DFT results

LAK + Boltzmann transport with a constant relaxation time predicts that RuNbB [#51] (r²SCAN geometry, b < c < a setting) (remark: the same calculation in r2SCAN missed its lab check on Hall coefficients for a constant mean free path; a component's sign depends on the scattering that is assumed; so anisotropic that a polycrystal's value can lie far from the mean) has an ordinary R<sub>H</sub> at 295 K (H ∥ a, low-field limit, negative if electron-like) of 1.08 ×10⁻¹⁰ m³/C, a normal Hall coefficient at 295 K (low field along b, negative for n-type conduction) of -10.1 ×10⁻¹⁰ m³/C, a low-field ordinary Hall coeff. (295 K, B ∥ c, n-type negative) of -2.78 ×10⁻¹⁰ m³/C and an ordinary Hall effect (OHE) coefficient averaged over orientations at 295 K (weak field, negative for electrons) of -3.93 ×10⁻¹⁰ m³/C. DFT (PBEsol) gives C [Fd-3m] (in shear on (111) along [-1-12], other stresses relaxed) a true shear stress at a shear strain of 1.4% of 7.02 GPa, a true shear stress at a shear strain of 3.5% of 17.9 GPa, a true shear stress at a shear strain of 7% of 36.5 GPa, a true shear stress at a shear strain of 10.5% of 55.4 GPa, a true shear stress at a shear strain of 14% of 74.4 GPa and a true shear stress at a shear strain of 17.5% of 92.9 GPa. HSE06 on r²SCAN geometries predicts that an O atom (bonded to 2 Ga and 1 Zn; 3.50 Å from the defect) at interstitial H (charge +1; as a hydroxyl; nearest metals Zn at 2.5 Å, Zn at 2.5 Å, In at 2.7 Å, Ga at 2.9 Å and Zn at 3.0 Å) in a-InGaZnO (In:Ga:Zn = 1:3:6) (remark: such values missed their lab check; a learned potential made the glass; the structure isn't a minimum in HSE06) has an oxygen-17 quadrupolar coupling C_Q of 5.72 MHz. DFT (PBEsol) predicts that wurtzite AlN alloyed with Sr and Zr at 12.5% and 12.5% of the cation sites, respectively (fully relaxed, single Al<sub>36</sub>Sr<sub>6</sub>Zr<sub>6</sub>N<sub>48</sub> SQS) (remark: not checked against measurements) has a lattice constant a of 3.281 Å and a cell length c of 5.162 Å. r²SCAN+rVV10//rev-vdW-DF2 predicts that an adlayer of OH on Ir(111) (1.03 nm² cell) (remark: lies above a mixture of thinner and denser layers in rev-vdW-DF2) has an average formation energy per adsorbate at a coverage of 5.8 nm⁻², relative to gas-phase H<sub>2</sub>O and H<sub>2</sub> of -0.13 eV, an average formation energy per adsorbate at a coverage of 7.8 nm⁻², relative to gas-phase H<sub>2</sub>O and H<sub>2</sub> of -0.10 eV, an average formation energy per adsorbate at a coverage of 11.6 nm⁻², relative to gas-phase H<sub>2</sub>O and H<sub>2</sub> of -0.13 eV and an average formation energy per adsorbate at a coverage of 13.6 nm⁻², relative to gas-phase H<sub>2</sub>O and H<sub>2</sub> of -0.12 eV. RPBE ΔSCF on r²SCAN+rVV10 geometries gives an N atom (bonded to H and 2 C, and to Ru of the surface) of intact adsorbed imidazole on bare (0001)-oriented ruthenium surface (adsorbate coverage of 0.99 per nm²) (remark: not checked against measurements) a core-level N 1s binding-energy shift (relative to N bonded to H and 2 C in gaseous imidazole, after adding the adsorbate-free surface's work function) of -1.57 eV. RPBE//r²SCAN+rVV10 predicts that the etch step (*Ge)2(*GeH)Si(OH) + H2O(g) + H2O(g) → (*Ge)2Si(OH)2 + *GeH2 + H2O(g) (H2O breaking the Si-Ge dimer bond, with a second H2O as the proton's relay) on Si0.5Ge0.5(100)-(2×1), with one H on each dimer atom (at the Si that starts bonded to O at 1.66, Ge at 2.39, Ge at 2.39 and Ge at 2.46 Å, whose 2.46 Å bond breaks, 1.22 nm² cell) (remark: not checked against measurements; one random arrangement of the alloy) has an E<sub>coads</sub> (both molecules before reaction, negative when bound) of -0.37 eV, a reaction energy from separated reactants to separated products of -0.31 eV, a reaction energy from separated reactants to separated products at the most favorable site found of -0.36 eV, an E(adsorbed products) − E(separated reactants) of -0.29 eV and a desorption energy of the gas-phase product of -0.02 eV. scalar-relativistic r²SCAN predicts that the isolated neutral Au–Pb diatomic system (pair potential normalized to the Coulomb repulsion of the bare nuclei, lowest electronic state obtained) (remark: not checked against measurements) has a screening function at an interatomic distance of 1 Å of 0.00431 and a screening function at an interatomic distance of 1.1 Å of 0.00305. DFT (PBEsol) predicts that a Fe<sub>i</sub> center in bixbyite In<sub>2</sub>O<sub>3</sub> (at the lowest point of the migration energy curve) (remark: a rival form or path lies close; the supercell may bias an open shell's anisotropy; not checked against measurements) has a minimum principal component of the elastic dipole tensor, charge state +2, Fermi level at the valence band maximum (positive for expansion) of 9.8 eV, an intermediate principal value of the force dipole tensor (elastic dipole, positive for dilation of the crystal) in the +2 charge state, E<sub>F</sub> at the valence band top of 9.8 eV and an elastic dipole tensor, max. principal value (q = +2, E<sub>F</sub> at VBM, > 0 for expansion) of 16.4 eV. B3LYP-D4/C-PCM predicts that the first transition state (TS1) in the aqueous reaction of Cl⁻ with Zr(OH)<sub>3</sub>-OZr(OH)<sub>3</sub> (ZrO<sub>2</sub> model cluster, Zr-O scission) (3 further explicit waters, etchant at 1 mol/L, a path on which the metal first binds the new group; at this point: Zr-Cl forms) has a d(Zr–O) for the bond to the leaving group of 2.227 Å, an abs(ν<sub>imag</sub>) of 58 cm-1, an interatomic distance r(Zr-Cl) for the developing bond of 3.416 Å and a ∠(forming bond, bond to LG) of 63 deg. HSE06 on r²SCAN+rVV10 geometries predicts that wurtzite-type AlN with boron substituted on 8.33% of the cation sites (Al<sub>44</sub>B<sub>4</sub>N<sub>48</sub> SQS (one configuration), (0001) film strained biaxially by 0%, homogeneous +P to -P or reverse switching through the layered hexagonal structure) has a calculated band gap (at the transition state) of 4.89 eV. ωB97X-D3(BJ) gives the transition state of the gas-phase ligand exchange Rh(CH2CHCH2)(CO)2 + AlCl3 → RhCl(CO)2 + Al(CH2CHCH2)Cl2 (singlet path, step 1 of 2) a d(Rh–C) for the bond broken by the reaction of 2.15 Å, a bond order (Mayer) of the Rh–C bond broken on going from reactants to products of 1.31, a d(Al–Cl) for the bond broken by the reaction of 2.19 Å, a bond order (Mayer) of the Al–Cl bond broken on going from reactants to products of 0.81, a d(Rh–Cl) for the bond formed by the reaction of 2.59 Å and a Rh-Cl Mayer bond order (bond formed by the reaction) of 0.40. PBE0-D3(BJ)//ωB97X-D3(BJ) gives cleavage of the HfHF<sub>2</sub>–H bond in gas-phase HfH<sub>2</sub>F<sub>2</sub> (remark: not checked against measurements) a BDE(0 K) of 3.29 eV. LAK on r²SCAN geometries predicts that an H atom (of a hydroxyl; nearest O at 1.012 and 1.62 Å; its O has Zn at 1.98 Å (which has 3 O), In at 2.18 Å (5 O), Zn at 2.21 Å (5 O)) at an O vacancy holding two H (charge +2; as one H on metal and a hydroxyl; the missing O was bonded to 1 In and 3 Zn; nearest metals Zn at 1.9 Å, Zn at 1.9 Å, In at 2.4 Å, Zn at 2.5 Å and Zn at 3.0 Å) in amorphous oxide of In and Zn in the atomic ratio 1:3 (remark: such values missed their lab check, which had only other elements; a learned potential made the glass) has a nuclear quadrupole coupling constant C_Q of ²H of 0.168 MHz and an EFG asymmetry parameter η of 0.05. RPBE//r²SCAN+rVV10 predicts that the reaction PH3(g) + H* → PH2* + H2(g) (exchange with a surface group; the two bonds swap partners) at a surface Ge atom on H-covered Ge(001)-2×1 (2.56 nm² cell) (remark: not checked against measurements) has a transition-state energy relative to the adsorbed state of 1.95 eV, a ΔE<sub>TS</sub> with reactants at infinite separation as reference of 2.15 eV, an activation energy of the reverse reaction starting from the adsorbed products of 2.24 eV and an E<sub>a</sub>,overall incl. desorption (largest energy increase from any state to a later one) of 2.15 eV. HISS predicts that an O vacancy with added H and F near the interface of amorphous Al<sub>2</sub>O<sub>3</sub> on amorphous InGaZn<sub>4</sub>O<sub>7</sub> (a-Al<sub>2</sub>O<sub>3</sub> side of interface 1, d = 0.1 Å) (remark: one site in one model; not checked against measurements) has a binding energy (positive if bound) relative to a free H atom and a free F atom (Fermi level at the CBM of amorphous InGaZn4O7) of 8.74 eV. r2SCAN meta-GGA gives the 180° domain wall on (010) in polar orthorhombic (Pca21) Hf<sub>0.5</sub>Zr<sub>0.5</sub>O<sub>2</sub> (with the tetragonal pattern reversed and the polar layers in register, which is locally Pbca, cations ordered in planes that alternate along c, at -3% biaxial strain across the polar axis) (remark: not checked against measurements; a lower form on the path isn't counted) a domain-wall energy of -81.8 mJ/m² and a domain-wall migration barrier for a one-step move of the whole wall, oxygen crossing the cation plane of 167.8 mJ/m². PBE0-D3(BJ)//ωB97X-D3(BJ) predicts that the gas-phase dissociative ionization e⁻ + ZnCpEt → ZnEt + Cp⁺ + 2 e⁻ (remark: not checked against measurements) has a thermodynamic threshold (T = 0 K) of 11.18 eV. r²SCAN+rVV10 gives vacancy-compensated Gd-doped Pca2₁ Hf<sub>0.5</sub>Zr<sub>0.5</sub>O<sub>2</sub>, Gd on 6.25% of cation sites and vacancies on 1.56% of O sites ((001) epitaxial film, 0% biaxial strain, alloy modeled by one Hf<sub>15</sub>Zr<sub>15</sub>Gd<sub>2</sub>O<sub>63</sub> SQS) (remark: not checked against measurements) a mean static dielectric constant at fixed strain of 23.1, an ε<sub>⊥</sub> (static, normal to the film plane, fixed strain) of 24.9, a mean optical dielectric constant of 4.84, a static relative permittivity ε<sub>r</sub> along the long axis a at constant strain of 20.0, a low-frequency dielectric constant along [010], clamped cell of 24.3 and a low-frequency dielectric constant along [001], the polar axis, at constant strain of 24.9. r²SCAN + T-matrix and Boltzmann transport gives a C<sub>Al</sub> center in AlAs (defects of charge -1 at 1 × 10²⁰ cm⁻³, no scattering by free electrons or holes) (remark: this method missed its lab check on dopants that give free carriers; the defect's scattering is probably a little low) a lattice thermal conductivity κ<sub>L</sub> at 300 K including only the force-constant perturbation of the defect of 40.8 W/mK. transition-state theory on optB88-vdW//r²SCAN+rVV10 (no better than guessing on published processes) predicts that the initial uptake of bis(ethylcyclopentadienyl)ruthenium with no inhibitor on bare Ru(0001) versus bare amorphous Al2O3 (under 10 Pa of precursor) (remark: r2SCAN+rVV10 missed its lab check on sticking probabilities; first steps on ideal surfaces, not a film's selectivity; one patch of a glass that a learned potential made; the limits are for a further step that takes 1 s or no time; this approach missed its lab check on selectivity; uptake on Ru(0001) may be too high; uptake on bare Al2O3 may be too high) has a lower limit of log10 of the uptake rate on Ru(0001) over that on bare Al2O3 (250 °C) of 0.0, a lower limit of log10 of the uptake rate on Ru(0001) over that on bare Al2O3 (350 °C) of 8.0, a upper limit of log10 of the uptake rate on Ru(0001) over that on bare Al2O3 (250 °C) of 17.4 and a upper limit of log10 of the uptake rate on Ru(0001) over that on bare Al2O3 (350 °C) of 17.4. r²SCAN+rVV10 gives Si-substituted Pca2₁ HfO<sub>2</sub>, 3.12% of cation sites (cell relaxed to zero stress, single Hf<sub>31</sub>SiO<sub>64</sub> SQS, all units switched together through Pbcm, oxygen penetrating the cation planes) a transition-state cell volume normalized per cation site of 32.28 Å3 and a calculated band gap (at the transition state) of 4.64 eV. optB88-vdW//rev-vdW-DF2 gives the reaction TiHBr3* → TiBr3* + H* on Al-terminated Al3Ti(110) (remark: this method puts whole depositions too far uphill; the program warned about an electronic state) a surface reaction energy ΔE, each adsorbate in its own cell of 0.38 eV. rev-vdW-DF2 predicts that atomic H adsorbed on Si-terminated C54-TiSi2(111) precovered with 3.7 N(CH3)2 per nm² (cell cross-section 1.36 nm^2) has a net QTAIM charge on the adsorbate of -0.67 e, a ΔΦ<sub>ads</sub> of -0.05 eV and a top harmonic vibrational frequency of the adsorbed species of 1543 cm-1. transition-state theory on ωB97M-V//r²SCAN+rVV10 predicts that the reaction N-H* + TaCl5 → N-TaCl4* + HCl on amorphous Si<sub>3</sub>N<sub>4</sub> surface with 4.3 NH<sub>2</sub> nm⁻² and 4.3 NH nm⁻² (surface cell area 1.16 nm², p = 10 Pa) (remark: r2SCAN+rVV10 missed its lab check on sticking probabilities; includes a surface proton's move; its edge-sharing tetrahedra may be unusually reactive; one patch of a glass that a learned potential made; the adsorbed by-product has given its proton to another atom; the slab has a lower form) has a log10 of the site-normalized net reaction rate in s⁻¹ at 150 °C, with competing channels neglected of 0.6, a log10 of the site-normalized net reaction rate in s⁻¹ at 250 °C, with competing channels neglected of 2.9, a log10 of the site-normalized net reaction rate in s⁻¹ at 350 °C, with competing channels neglected of 3.9 and a log10 of the site-normalized net reaction rate in s⁻¹ at 450 °C, with competing channels neglected of 4.0. r2SCAN meta-GGA gives CoSi2 [Fm-3m] (fluorite-type structure, in shear on (001) along [110], other stresses relaxed) (remark: past the first instability in r2SCAN) a true shear stress at a shear strain of 14% of 11.0 GPa. r²SCAN-D4/SMD//B3LYP-D4 gives the Si–O cleavage reaction Si(CH<sub>3</sub>)(OH)<sub>2</sub>–OSiH<sub>3</sub> + HF + HCl in water (cluster model of low-k OSG) (extra explicit H2O: 3, etchant: 1 mol/L, preassociated, mechanism: associative) (remark: this method missed its lab check) a free energy of the pre-reaction complex with respect to the isolated reactants at 25 °C of 11.1 kJ/mol, a Gibbs free energy of the first transition state (Si-F bond formation and 2 H transfers) relative to the separated reactants at 25 °C of 59.4 kJ/mol, a ΔG for forming the first intermediate, an adduct, from the separate reactants at 25 °C of 29.9 kJ/mol, a Gibbs free energy change from the isolated reactants to the second transition state (hydrogen transfer) at 25 °C of 54.8 kJ/mol, a ΔG(IM2) relative to isolated reactants (adduct, T = 25 °C) of 47.9 kJ/mol and a Gibbs free energy of TS3 (Si-O bond cleavage and H transfer) relative to the separated reactants at 25 °C of 54.6 kJ/mol. r²SCAN+rVV10//rev-vdW-DF2 gives the reaction Ir(CH3C(O)CHC(CH2)O)(CO)2* → Ir(CO)2* + CH3C(O)CHC(CH2)O* on Si-terminated IrSi(011) (axes b < a < c) (remark: the same calculation in rev-vdW-DF2 missed its lab check; a bond is so stretched that an adsorbate may be little more than its pieces) an E<sub>a</sub> from the adsorbed reactant of 0.60 eV. r2SCAN meta-GGA predicts that an O atom (bonded to 2 Ga and 1 Zn; 1.82 Å from the defect) at interstitial H (charge -1; as a hydroxyl; nearest metals Ga at 2.4 Å, Zn at 2.5 Å, Zn at 2.6 Å, Ga at 2.8 Å and Ga at 3.0 Å) in a-InGaZnO (In:Ga:Zn = 1:1:4) (remark: such values missed their lab check; a learned potential made the glass; it may ionize in a larger cell; metals trap two of the electrons, and in HSE06 such forms are almost never as stable as charge +1) has an oxygen-17 quadrupolar coupling C_Q of 4.59 MHz and an EFG asymmetry parameter η of 0.46. r²SCAN ΔSCF on r²SCAN+rVV10 geometries gives a C atom (bonded to 3 H and Si; one of 3 alike) of intact adsorbed SiMe3(NMe2) on clean m-HfO<sub>2</sub>(-111) (adsorbate coverage of 0.76 per nm²) (remark: not checked against measurements) a C 1s core-level shift relative to C bonded to 3 H and one Si in gas-phase SiMe3(NMe2) of 0.30 eV, an initial-state C 1s binding-energy shift vs. C bound to 3 H and Si in gas-phase (dimethylamino)trimethylsilane (DMATMS) of 1.16 eV and a C 1s final-state shift relative to C bonded to 3 H and Si in gas-phase DMATMS of -0.86 eV. one-shot HSE06 on r²SCAN+rVV10 orbitals and geometries gives an unsupported 6-cation-layer (001) slab cleaved from ferroelectric o-HfO<sub>2</sub> (Pca21) (polar axis c, 1×2 cell, with 2 × (OH⁻ added on the positive face and H⁺ added on the negative face), doped with 1 Al for Hf and 1 interstitial H per 52 Å² cell, dopants in the middle layers) (remark: not checked against measurements; sensitive to the arrangement of H; the k-mesh can miss a band edge) an ionization energy at the positive polar face of 7.73 eV, an ionization energy (IE) at the face with negative polarization charge of 6.57 eV, an E<sub>ea</sub> (positively polarised face) of 2.48 eV, an electron affinity of the negative polar surface of 1.32 eV and a calculated band gap (counting any surface states) of 5.25 eV. r²SCAN-D4//ωB97X-D3(BJ) predicts that the gas-phase EI fragmentation GaCl(PH<sub>3</sub>) + e⁻ → [Ga(PH<sub>3</sub>)]⁺ + Cl + 2e⁻ (remark: not checked against measurements) has a thermodynamic threshold (T = 0 K) of 10.16 eV.